First-principles data

## Ge on Ga's site with added H near the interface of Al2O3 on cation-terminated In0.5Ga0.5As(001), 3.6 Å into the In0.5Ga0.5As from interface 1, the upper cation-terminated (001) face of In0.5Ga0.5As against Al2O3
TASK results
remark: one site in one model; one charge is only metastable; the same calculation in HSE06 missed its lab check
transition level above valence band of In0.5Ga0.5As (+1/0): -0.05 eV

## Ga substituting for Hf near the a-HfO$_{2}$/a-InGaZn$_{4}$O$_{7}$ interface, 2.1 Å into the amorphous HfO2 from interface 2, at a site bonded to 8 O
HSE results
remark: one site in one model; this method missed its lab check
isotropic O-17 hyperfine coupling of the atom with the most spin (charge state 0): -77.6 MHz